Relaxed structures from a DFT study of interstitial V at the perfect screw dislocation in Si (Fd-3m)

They can include metastable forms and reference structures, such as a clean host or a free molecule. Learned potentials proposed many of the starting structures, and made any amorphous part.

The defect in the dipole's cell (Si576V, charge +3, net moment 2.8 μB), relaxed in r2SCAN:
577
Lattice="20.3435 -18.8596 1.9249 19.8426 18.8596 -1.9245 0 0 15.3992" pbc="T T T"
Si 28.885 9.824 -0.954
Si 13.284 8.959 -0.691
Si 26.653 9.076 -0.739
Si 13.277 6.604 -0.625
Si 15.503 9.764 -0.553
Si 24.409 13.01 -0.578
Si 17.761 5.875 -0.462
Si 24.433 5.927 -0.532
Si 19.971 9.039 -0.494
Si 22.192 9.845 -0.537
Si 15.507 12.122 -0.522
Si 22.187 12.204 -0.486
Si 19.978 6.681 -0.449
Si 17.723 12.927 -0.446
Si 17.789 3.52 -0.317
Si 17.706 15.283 -0.313
Si 19.915 16.102 -0.293
Si 13.57 -0.452 0.05
Si 15.735 0.363 -0.024
Si 39.07 0.385 0.01
Si 19.854 18.453 -0.041
Si 5.594 0.44 0.079
Si 28.774 0.531 0.295
Si 24.639 -3.512 0.402
Si 13.503 -2.811 0.361
Si 5.486 2.785 0.358
Si 34.53 3.477 0.388
Si 26.86 -2.707 0.55
Si 32.314 2.657 0.503
Si 11.317 -3.699 0.644
Si 7.717 3.507 0.609
Si 11.305 -6.018 0.718
Si 7.709 5.881 0.704
Si 29.144 -6.679 0.841
Si 30.011 6.675 0.843
Si 30.021 9.035 0.917
Si 9.052 -6.678 1.043
Si 9.925 9.01 0.971
Si 9.924 6.647 1.052
Si 31.361 -5.916 1.182
Si 27.761 6.009 1.168
Si 12.16 9.752 1.191
Si 25.542 9.851 1.235
Si 31.361 -3.543 1.276
Si 27.74 3.691 1.251
Si 14.408 5.841 1.345
Si 25.543 12.216 1.297
Si 6.761 -2.663 1.376
Si 12.202 2.676 1.35
Si 16.629 6.641 1.44
Si 23.32 6.707 1.406
Si 16.625 8.997 1.388
Si 23.316 9.066 1.371
Si 18.845 9.802 1.431
Si 14.381 12.9 1.39
Si 4.544 -3.486 1.499
Si 33.587 -2.812 1.529
Si 25.561 2.792 1.535
Si 14.422 3.483 1.495
Si 21.102 5.903 1.482
Si 18.839 12.159 1.474
Si 21.055 12.966 1.463
Si 10.283 -0.549 1.603
Si 18.915 2.734 1.64
Si 21.125 3.546 1.62
Si 21.029 15.32 1.605
Si 33.498 -0.469 1.83
Si 23.335 -0.385 1.926
Si 2.199 0.415 1.907
Si 12.402 0.353 1.885
Si 18.992 0.384 1.914
Si 25.497 0.435 1.859
Si 35.713 0.361 1.914
Si 16.784 -0.431 1.959
Si 6.673 -0.339 2.027
Si 19.156 -16.123 2.178
Si 21.368 -15.307 2.199
Si 21.277 -3.542 2.212
Si 16.831 -2.785 2.19
Si 21.348 -12.951 2.333
Si 19.088 -6.7 2.34
Si 14.618 -3.587 2.291
Si 23.486 -2.727 2.261
Si 35.663 2.704 2.261
Si 4.36 3.573 2.284
Si 16.885 -12.217 2.373
Si 23.566 -12.15 2.409
Si 16.876 -9.859 2.425
Si 23.565 -9.792 2.442
Si 19.098 -9.057 2.383
Si 14.631 -5.943 2.421
Si 21.306 -5.896 2.353
Si 14.662 -13.02 2.463
Si 25.788 -6.633 2.516
Si 10.152 -2.772 2.511
Si 31.152 3.492 2.541
Si 12.413 -9.087 2.621
Si 25.784 -8.988 2.58
Si 12.415 -6.739 2.629
Si 28.038 -3.506 2.587
Si 28.025 -5.873 2.705
Si 8.811 2.866 2.655
Si 31.155 5.855 2.689
Si 28.799 0.564 2.803
Si 8.708 0.561 2.932
Si 28.89 9.834 2.895
Si 7.931 -5.863 3.033
Si 11.057 5.845 3.043
Si 32.51 -6.757 3.106
Si 28.91 2.869 3.078
Si 26.661 9.081 3.14
Si 7.944 -3.494 3.154
Si 30.249 -2.792 3.213
Si 11.059 3.479 3.185
Si 13.281 6.629 3.231
Si 26.656 6.724 3.151
Si 13.277 8.992 3.165
Si 24.437 5.934 3.328
Si 15.503 9.773 3.298
Si 22.189 9.837 3.31
Si 15.499 12.129 3.328
Si 24.407 12.998 3.261
Si 34.721 -3.605 3.44
Si 17.755 5.867 3.387
Si 19.974 6.674 3.397
Si 19.969 9.032 3.353
Si 22.187 12.195 3.361
Si 17.716 12.935 3.406
Si 3.394 -2.719 3.481
Si 15.563 2.696 3.475
Si 17.778 3.51 3.528
Si 24.453 3.579 3.459
Si 17.695 15.291 3.541
Si 36.928 -2.792 3.55
Si 22.246 2.766 3.566
Si 19.904 16.105 3.563
Si 26.776 -0.343 3.724
Si 3.24 -0.379 3.824
Si 36.882 -0.439 3.786
Si 15.605 0.354 3.833
Si 22.306 0.417 3.846
Si 39.085 0.383 3.837
Si 19.829 18.454 3.834
Si 13.379 -0.459 3.931
Si 20.112 -0.402 3.868
Si 5.404 0.436 3.899
Si 32.504 0.357 3.863
Si 22.494 -16.094 4.1
Si 18.036 -15.343 4.137
Si 17.953 -3.568 4.129
Si 20.165 -2.755 4.11
Si 30.389 -0.564 4.085
Si 24.636 -3.491 4.244
Si 13.488 -2.803 4.21
Si 5.471 2.794 4.21
Si 34.527 3.495 4.243
Si 18.01 -12.986 4.276
Si 24.687 -12.932 4.336
Si 20.23 -12.179 4.268
Si 20.222 -9.821 4.31
Si 15.756 -6.723 4.333
Si 22.438 -6.659 4.301
Si 17.974 -5.923 4.26
Si 13.542 -12.236 4.431
Si 15.759 -9.08 4.365
Si 22.444 -9.019 4.353
Si 24.661 -5.853 4.397
Si 26.855 -2.67 4.363
Si 32.308 2.687 4.365
Si 26.909 -12.153 4.508
Si 13.54 -9.883 4.499
Si 26.909 -9.798 4.52
Si 11.256 -3.524 4.458
Si 7.656 3.683 4.495
Si 11.265 -5.898 4.553
Si 7.668 6.001 4.569
Si 29.146 -6.693 4.693
Si 30.018 6.665 4.676
Si 29.138 -9.051 4.767
Si 9.928 9.019 4.822
Si 30.02 9.027 4.759
Si 9.049 -6.662 4.899
Si 9.92 6.662 4.897
Si 31.398 -6.034 5.016
Si 27.804 5.9 5.026
Si 31.412 -3.715 5.084
Si 27.806 3.528 5.11
Si 12.156 9.768 5.068
Si 25.528 9.874 5.084
Si 6.771 -2.694 5.196
Si 12.212 2.646 5.227
Si 14.407 5.828 5.192
Si 16.626 8.996 5.236
Si 23.311 9.069 5.222
Si 25.53 12.228 5.152
Si 4.551 -3.504 5.337
Si 14.43 3.466 5.348
Si 21.094 5.907 5.331
Si 16.628 6.636 5.29
Si 23.31 6.711 5.254
Si 18.847 9.801 5.278
Si 18.843 12.159 5.319
Si 14.381 12.9 5.25
Si 21.062 12.969 5.309
Si 33.598 -2.837 5.369
Si 25.584 2.79 5.384
Si 21.041 15.326 5.449
Si 8.689 0.531 5.452
Si 18.907 2.736 5.486
Si 21.117 3.552 5.465
Si 33.682 -0.482 5.679
Si 6.57 -0.372 5.732
Si 18.97 0.384 5.735
Si 25.726 0.449 5.685
Si 16.779 -0.434 5.76
Si 23.49 -0.372 5.777
Si 2.193 0.413 5.808
Si 35.835 0.359 5.771
Si 12.299 0.322 5.878
Si 19.17 -16.126 6.022
Si 21.38 -15.314 6.047
Si 16.824 -2.785 6.029
Si 14.613 -3.591 6.135
Si 21.294 -3.528 6.066
Si 23.512 -2.715 6.119
Si 35.687 2.701 6.092
Si 4.358 3.572 6.141
Si 21.355 -12.957 6.181
Si 16.889 -12.207 6.224
Si 19.103 -9.048 6.235
Si 19.095 -6.691 6.194
Si 21.316 -5.886 6.204
Si 14.668 -13.008 6.318
Si 23.574 -12.156 6.259
Si 16.881 -9.849 6.276
Si 23.566 -9.798 6.291
Si 14.631 -5.946 6.261
Si 12.408 -9.083 6.441
Si 25.792 -9.018 6.424
Si 12.407 -6.726 6.43
Si 25.786 -6.655 6.358
Si 28.006 -3.505 6.403
Si 8.82 2.753 6.362
Si 31.121 3.505 6.392
Si 28.01 -5.873 6.546
Si 10.162 -2.882 6.503
Si 31.145 5.871 6.538
Si 30.357 -0.592 6.584
Si 28.886 9.824 6.735
Si 10.265 -0.577 6.781
Si 7.915 -5.859 6.889
Si 30.253 -2.892 6.921
Si 11.04 5.841 6.885
Si 32.502 -6.737 7.002
Si 7.914 -3.494 7.032
Si 11.027 3.474 7.006
Si 26.648 6.73 6.952
Si 13.283 8.96 7.008
Si 26.654 9.079 6.964
Si 28.927 2.788 7.051
Si 13.277 6.605 7.075
Si 15.502 9.766 7.147
Si 24.41 13.01 7.122
Si 17.761 5.875 7.238
Si 24.434 5.932 7.167
Si 19.978 6.681 7.25
Si 19.972 9.039 7.205
Si 22.192 9.844 7.162
Si 15.505 12.124 7.178
Si 22.188 12.203 7.214
Si 34.712 -3.607 7.295
Si 3.414 -2.721 7.322
Si 15.579 2.704 7.333
Si 24.449 3.578 7.298
Si 17.722 12.927 7.253
Si 36.918 -2.791 7.413
Si 22.238 2.768 7.406
Si 17.789 3.52 7.382
Si 17.704 15.282 7.384
Si 19.913 16.101 7.406
Si 32.368 0.314 7.534
Si 22.292 0.415 7.638
Si 13.568 -0.452 7.748
Si 3.371 -0.378 7.68
Si 20.084 -0.403 7.687
Si 36.868 -0.442 7.686
Si 15.733 0.363 7.673
Si 39.058 0.383 7.714
Si 19.852 18.453 7.657
Si 26.719 -0.36 7.753
Si 5.595 0.44 7.779
Si 28.868 0.577 7.949
Si 22.489 -16.093 7.962
Si 18.051 -15.336 7.98
Si 17.943 -3.563 7.974
Si 20.155 -2.754 7.953
Si 18.018 -12.982 8.121
Si 20.236 -12.177 8.113
Si 17.967 -5.92 8.108
Si 24.652 -3.499 8.099
Si 13.502 -2.81 8.06
Si 32.346 2.662 8.134
Si 5.486 2.785 8.058
Si 34.562 3.479 8.08
Si 24.689 -12.931 8.196
Si 20.226 -9.82 8.157
Si 15.755 -9.076 8.215
Si 22.447 -9.018 8.201
Si 15.747 -6.719 8.184
Si 22.441 -6.66 8.151
Si 24.666 -5.861 8.245
Si 26.88 -2.697 8.246
Si 13.533 -12.218 8.278
Si 13.527 -9.855 8.345
Si 11.317 -3.699 8.343
Si 7.717 3.507 8.309
Si 26.904 -12.133 8.406
Si 26.907 -9.783 8.397
Si 11.306 -6.018 8.416
Si 7.709 5.882 8.404
Si 29.141 -6.68 8.537
Si 30 6.69 8.515
Si 29.142 -9.043 8.618
Si 30.018 9.049 8.613
Si 9.052 -6.678 8.74
Si 9.925 9.011 8.67
Si 9.924 6.648 8.751
Si 31.354 -5.914 8.881
Si 27.75 3.689 8.923
Si 27.757 6.012 8.867
Si 12.16 9.754 8.89
Si 25.542 9.852 8.936
Si 31.339 -3.538 8.969
Si 12.201 2.676 9.049
Si 14.407 5.841 9.044
Si 25.543 12.217 8.998
Si 6.762 -2.663 9.075
Si 16.629 6.641 9.139
Si 23.319 6.709 9.103
Si 16.625 8.998 9.087
Si 23.316 9.067 9.071
Si 18.845 9.802 9.13
Si 14.377 12.909 9.087
Si 4.545 -3.486 9.198
Si 33.569 -2.826 9.213
Si 25.562 2.806 9.235
Si 14.422 3.483 9.194
Si 21.101 5.904 9.181
Si 18.839 12.158 9.173
Si 21.056 12.966 9.162
Si 10.284 -0.549 9.302
Si 18.914 2.735 9.339
Si 21.124 3.547 9.317
Si 21.03 15.32 9.303
Si 33.468 -0.482 9.503
Si 25.495 0.447 9.546
Si 23.333 -0.385 9.622
Si 2.198 0.415 9.606
Si 12.402 0.353 9.584
Si 18.988 0.384 9.607
Si 35.693 0.366 9.613
Si 16.781 -0.431 9.655
Si 6.675 -0.339 9.726
Si 19.16 -16.124 9.878
Si 21.371 -15.307 9.901
Si 21.277 -3.541 9.91
Si 16.831 -2.785 9.888
V 30.982 1.19 9.949
Si 21.348 -12.952 10.033
Si 19.089 -6.699 10.039
Si 14.618 -3.586 9.991
Si 23.488 -2.727 9.957
Si 35.667 2.703 9.962
Si 4.361 3.573 9.984
Si 16.889 -12.216 10.07
Si 23.566 -12.15 10.109
Si 16.877 -9.857 10.123
Si 23.564 -9.792 10.142
Si 19.099 -9.056 10.082
Si 14.632 -5.942 10.12
Si 21.308 -5.896 10.051
Si 14.664 -13.016 10.151
Si 25.787 -6.634 10.215
Si 10.152 -2.772 10.211
Si 12.414 -9.085 10.318
Si 25.784 -8.989 10.28
Si 12.415 -6.736 10.329
Si 28.028 -3.515 10.285
Si 31.151 3.615 10.271
Si 28.026 -5.882 10.406
Si 8.812 2.867 10.355
Si 31.145 5.957 10.393
Si 28.702 0.524 10.607
Si 8.709 0.561 10.631
Si 28.887 9.836 10.595
Si 7.932 -5.863 10.732
Si 11.057 5.846 10.742
Si 32.508 -6.754 10.803
Si 28.888 2.879 10.785
Si 26.659 9.079 10.841
Si 7.944 -3.495 10.853
Si 30.236 -2.806 10.927
Si 11.059 3.48 10.884
Si 13.281 6.63 10.93
Si 26.654 6.72 10.852
Si 13.277 8.992 10.863
Si 24.433 5.937 11.028
Si 15.502 9.777 10.995
Si 22.189 9.838 11.01
Si 15.498 12.135 11.025
Si 24.407 12.999 10.961
Si 34.714 -3.591 11.138
Si 17.754 5.867 11.086
Si 19.973 6.675 11.096
Si 19.969 9.032 11.053
Si 22.186 12.196 11.061
Si 17.716 12.936 11.104
Si 36.927 -2.792 11.247
Si 3.395 -2.719 11.179
Si 15.562 2.696 11.174
Si 17.777 3.51 11.227
Si 24.449 3.583 11.159
Si 17.696 15.292 11.239
Si 22.241 2.768 11.264
Si 19.906 16.105 11.26
Si 3.242 -0.379 11.521
Si 26.681 -0.392 11.45
Si 36.874 -0.44 11.481
Si 15.604 0.354 11.532
Si 22.289 0.418 11.536
Si 39.081 0.384 11.532
Si 19.831 18.455 11.529
Si 13.379 -0.459 11.63
Si 20.1 -0.404 11.56
Si 32.55 0.267 11.629
Si 5.406 0.436 11.597
Si 22.495 -16.095 11.801
Si 18.041 -15.344 11.837
Si 17.951 -3.569 11.827
Si 20.162 -2.756 11.807
Si 24.62 -3.501 11.947
Si 13.488 -2.803 11.909
Si 30.358 -0.615 11.898
Si 5.472 2.794 11.91
Si 34.517 3.473 11.934
Si 18.007 -12.988 11.976
Si 24.687 -12.933 12.036
Si 20.228 -12.182 11.968
Si 20.219 -9.824 12.01
Si 15.755 -6.722 12.033
Si 22.433 -6.663 12.001
Si 17.974 -5.924 11.959
Si 13.562 -12.228 12.128
Si 15.762 -9.079 12.064
Si 22.442 -9.022 12.053
Si 24.657 -5.862 12.099
Si 26.846 -2.709 12.076
Si 32.277 2.665 12.083
Si 26.91 -12.153 12.208
Si 13.541 -9.873 12.199
Si 26.91 -9.798 12.22
Si 11.256 -3.523 12.158
Si 7.657 3.683 12.195
Si 11.265 -5.898 12.253
Si 7.669 6.002 12.269
Si 29.147 -6.695 12.396
Si 30.003 6.675 12.407
Si 29.14 -9.053 12.468
Si 9.93 9.019 12.522
Si 30.014 9.037 12.465
Si 9.048 -6.66 12.599
Si 9.921 6.661 12.597
Si 31.4 -6.036 12.718
Si 27.795 5.884 12.727
Si 31.415 -3.716 12.796
Si 12.159 9.767 12.767
Si 25.527 9.875 12.784
Si 6.771 -2.695 12.896
Si 12.212 2.646 12.927
Si 27.803 3.502 12.858
Si 14.407 5.829 12.892
Si 16.625 8.997 12.934
Si 23.309 9.069 12.922
Si 25.529 12.229 12.851
Si 4.551 -3.503 13.036
Si 14.431 3.466 13.047
Si 21.093 5.907 13.03
Si 16.629 6.637 12.989
Si 23.309 6.712 12.957
Si 18.847 9.802 12.978
Si 18.843 12.16 13.018
Si 14.384 12.902 12.951
Si 21.062 12.97 13.009
Si 33.602 -2.836 13.079
Si 25.568 2.781 13.083
Si 21.04 15.327 13.148
Si 8.689 0.531 13.151
Si 18.905 2.735 13.184
Si 21.114 3.552 13.165
Si 6.571 -0.372 13.431
Si 18.967 0.383 13.434
Si 25.662 0.441 13.402
Si 33.706 -0.486 13.476
Si 16.778 -0.435 13.459
Si 23.443 -0.383 13.469
Si 2.195 0.413 13.503
Si 35.856 0.365 13.473
Si 12.3 0.322 13.578
Si 19.168 -16.127 13.725
Si 21.379 -15.315 13.747
Si 16.823 -2.786 13.729
Si 14.612 -3.592 13.835
Si 21.283 -3.535 13.766
Si 23.498 -2.724 13.822
Si 35.669 2.701 13.804
Si 4.358 3.572 13.84
Si 21.354 -12.959 13.882
Si 16.88 -12.22 13.925
Si 19.097 -9.056 13.936
Si 19.089 -6.698 13.894
Si 21.309 -5.893 13.905
Si 14.651 -13.023 14.025
Si 23.573 -12.157 13.959
Si 16.873 -9.859 13.977
Si 23.564 -9.801 13.991
Si 14.63 -5.947 13.962
Si 12.408 -9.085 14.145
Si 25.791 -9.021 14.124
Si 12.406 -6.727 14.131
Si 25.783 -6.659 14.061
Si 28.006 -3.514 14.119
Si 8.82 2.753 14.062
Si 31.1 3.481 14.135
Si 28.009 -5.881 14.249
Si 10.162 -2.882 14.204
Si 31.136 5.854 14.252
Si 30.381 -0.588 14.413
Si 10.265 -0.577 14.481
Si 7.915 -5.859 14.591
Si 30.256 -2.901 14.634
Si 11.041 5.841 14.585
Si 32.506 -6.739 14.703
Si 7.914 -3.494 14.732
Si 11.028 3.474 14.706
Si 26.646 6.724 14.657
Si 28.908 2.75 14.794
Si 34.719 -3.604 15.007
Si 3.414 -2.721 15.021
Si 15.579 2.704 15.033
Si 24.445 3.572 15.006
Si 36.925 -2.79 15.111
Si 22.233 2.765 15.104
Si 32.403 0.329 15.3
Si 22.28 0.413 15.348
Si 3.37 -0.377 15.379
Si 20.076 -0.406 15.389
Si 26.66 -0.384 15.427
Si 36.886 -0.441 15.391
Si 22.49 -16.093 15.662
Si 18.04 -15.338 15.678
Si 17.94 -3.565 15.675
Si 20.151 -2.756 15.655
Si 18.013 -12.984 15.824
Si 20.232 -12.181 15.813
Si 17.964 -5.923 15.809
Si 24.689 -12.931 15.895
Si 20.222 -9.824 15.858
Si 15.751 -9.082 15.916
Si 22.443 -9.023 15.901
Si 15.744 -6.723 15.884
Si 22.435 -6.666 15.851
Si 24.657 -5.869 15.946
Si 13.525 -12.229 15.988
Si 13.523 -9.863 16.048
Si 26.904 -12.133 16.106
Si 26.907 -9.783 16.097
Si 29.143 -9.043 16.319
